The neutral selenium vacancy (V_Se) in Cl6 Cs2 Se1 (Fm-3m, no. 225) (36-atom cell, from the pure elements) was studied in DFT (PBEsol), where its defect formation energy equals 4.7 eV. Within r2SCAN meta-GGA, the neutral copper vacancy (V_Cu) (next to 9 Cu, 2 La and 1 Ni) in Cu11 La1 Ni1 (P-1, no. 2) (26-atom cell, from the pure elements) is found to have a defect formation energy of 1.1 eV.